Formula & Theory & Density of states within about 0.4 eV of the Fermi energy [states/eV per atom] & Spin polarization around the Fermi energy [%] & Maximum local spin moment [μ_B] \\
\hline
skutterudite TbRu4P12 & DFT-HSE06 & 0.126 & -1.42 & 6.035 \\